DFT results

Compound, Symmetry, Theory, Computed smallest valence-to-conduction band gap at the same k-point [eV]
AuK5Cl4, No. 12, r2SCAN-L, 3.599